crystal  space group  functional  mean Mo–neighbor distance (6 nearest neighbors) [angstrom]
Mo2Se8TaW  Pmm2  r2SCAN+D3(BJ)  2.538